{"formula": "MoN deposited on AlGaN₂(0001̄)", "xc": "r2SCAN", "interfacial energy [J/m2]": 0.04}